First-principles data

Formula & Symmetry & System & Theory & Result & experiment \\
\hline
NiCu$_2$SiO$_5$ & C2/m, monoclinic & temperature: 300, grain: 1 & r2SCAN+U & four-phonon contribution to the total scattering rate of heat-carrying phonons at 300 K (BTE, r2SCAN+U) 11.0 %; phonon mean free path at 50% cumulative lattice thermal conductivity at 300 K (BTE, r2SCAN+U) 70.4 nm & - \\
NbMgN$_2$ & R$\bar{3}$m, rhombohedral & - & r2SCAN+DMFT at 600 K with no U on the anions, paramagnetic & lowest plasmon energy ħω_p from DMFT (highest-conductivity or averaged polarization) 1.87 eV & - \\
Ga$_4$InAs$_5$ & Imm2, orthorhombic & - & hybrid DFT (HSE06) & calculated E$_g$^dir 1.08 eV; calculated fundamental gap including spin–orbit effects 0.99 eV & Ga0.8In0.2As (alloy, F-43m): band gap 1.13 eV (film, 300 K, direct; epitaxial single crystal on (100) GaAs, n = 1e17-1e18 cm-3, electroreflectance), band gap 1.13 eV (film, 300 K, direct, epitaxial single crystal on (100) GaAs, n = 1e17 to 1e18 cm-3, electroreflectance) \\
CaCu4Al8 & I4/mmm & - & DFT (r2SCAN) & G-modulus 75 GPa; Young's modulus of elasticity 182 GPa & - \\
Na3TlFe2O6 & C2/m & - & r2SCAN+U & bulk modulus B$_0$ 112 GPa & - \\
ThCoSn & P-62m & - & r2SCAN+rVV10 & net magnetization 0.0 μ_B/atom & - \\
Cu8Si & I4/mmm & (110) surface & r2SCAN+rVV10 & E$_{surf}$ 1.9 J/m^2 & - \\
CoFeMg & Imma, orthorhombic & double counting: fixed, bands: r2scan, kelvin: 600, wavelength: 5000 & r2SCAN+DMFT at 600 K with a fixed double counting & paramagnetic gap from the DMFT optics calculation 0.0 eV; DMFT-calculated reflectivity R at λ = 5000 nm 86 %; DMFT-calculated linear absorption coefficient for 5000 nm light 32.5 per μm; ∫σ$_{DMFT}$(ω)dω/∫σ$_{band}$(ω)dω for ħω below 0.5 eV 97 %; DMFT solar absorptance of a flat surface 34.7 %; visible light transmittance of a 10 nm metal film (DMFT) 25 % & - \\